With HSE06 on r2SCAN geometries, we obtain for an O atom (bonded to 1 In, 1 Ga and 1 Zn; 3.31 Å from the defect) at an O vacancy (charge 0; the missing O was bonded to 2 In, 1 Ga and 1 Zn; nearest metals Ga at 1.5 Å, Zn at 2.2 Å, In at 2.3 Å, In at 2.8 Å and Ga at 3.3 Å) in amorphous InGaZnO4 (cooled at 270 K/ps) (remark: such values missed their lab check; a learned potential made the glass) a ¹⁷O quadrupolar coupling constant C_Q of 4.87 MHz.
With HSE06 on r2SCAN geometries, we obtain for an O atom (bonded to 2 In and 2 Zn at 1.96 to 2.19 Å) in a-In–Ga–Zn–O with cation ratio In:Ga:Zn = 1:2:1 (sample 3, generated by quenching, no defect introduced) (remark: such values missed their lab check; a learned potential made the glass; the sign means little, as η is near 1) a ¹⁷O quadrupolar coupling constant C_Q of 1.45 MHz.
With r2SCAN with semicore states, we obtain for an O atom (bonded to 3 In at 2.04 to 2.09 Å) in a-In₂O₃ (sample 2, generated by quenching, no defect introduced) (remark: such values missed their lab check; a learned potential made the glass) a ¹⁷O quadrupolar coupling constant C_Q of 5.31 MHz.
Calculations on an O atom (bonded to 2 In and 1 Ga at 1.83 to 2.22 Å) in amorphous In-Ga-Zn oxide (In:Ga:Zn = 2:2:1) (defect-free, quenched sample 3) with HSE06 on r2SCAN geometries (remark: such values missed their lab check; a learned potential made the glass) yield a ¹⁷O quadrupolar coupling constant C_Q of 4.05 MHz.
With DFT-r2SCAN, we obtain for an O atom (bonded to 3 In and 1 Zn at 2.10 to 2.25 Å) in a-In–Ga–Zn–O with cation ratio In:Ga:Zn = 4:2:3 (sample 3, generated by quenching, no defect introduced) (remark: such values missed their lab check; a learned potential made the glass) a ¹⁷O quadrupolar coupling constant C_Q of 2.71 MHz and a quadrupolar asymmetry parameter ηQ of 0.52.
With LAK on r2SCAN geometries, we obtain for an O atom (bonded to 3 In and 1 Ga at 1.87 to 2.41 Å) in a-In-Ga-O (cation ratio In:Ga = 1:1) (sample 4, generated by quenching, no defect introduced) (remark: such values missed their lab check; a learned potential made the glass) a ¹⁷O quadrupolar coupling constant C_Q of 2.99 MHz.
With LAK on r2SCAN geometries, we obtain for an O atom (bonded to 1 In, 1 Ga and 1 Zn; 2.84 Å from the defect) at an O vacancy holding one H (charge +1; as H on metal; the missing O was bonded to 2 Ga and 1 Zn; nearest metals Zn at 1.9 Å, Ga at 1.9 Å, Ga at 1.9 Å, Ga at 3.2 Å and Ga at 3.4 Å) in a-In–Ga–Zn–O with cation ratio In:Ga:Zn = 1:1:4 (remark: such values missed their lab check; a learned potential made the glass) a ¹⁷O quadrupolar coupling constant C_Q of 4.99 MHz.
With HSE06 on r2SCAN geometries, we obtain for an O atom (bonded to 1 In and 2 Ga at 1.82 to 2.19 Å) in a-In–Ga–Zn–O with cation ratio In:Ga:Zn = 2:1:1 (sample 4, generated by quenching, no defect introduced) (remark: such values missed their lab check; a learned potential made the glass) a ¹⁷O quadrupolar coupling constant C_Q of 4.38 MHz.